Calculated properties

In2Al3GaAs4Sb2 [P1] was studied in optB88-vdW (remark: doubtful: it includes the strain energy of another functional's geometry), where its mixing energy relative to InAl2As2Sb and InGa2As2Sb in the Cm structure equals -2.057 meV per atom.
Within LDA, triclinic InAlGaAs2Sb [P1, #1] (remark: doubtful: it includes the strain energy of another functional's geometry) is found to have a mixing energy relative to InAl2As2Sb and InGa2As2Sb in the Cm structure of 2.104 meV per atom.